Computed values

compound; space group; theory; remark; density [g/cm³]; average nearest-neighbor distance [Å]; unit-cell parameter a [Å]; ⟨d⟩ from the Au site to its 8 NNs [Å]; experiment
AuMn; Pm-3m; DFT-PBEsol; not the ground state; 13.32; 2.732; 3.155; 2.732; a = 3.255 Å (β, CsCl type)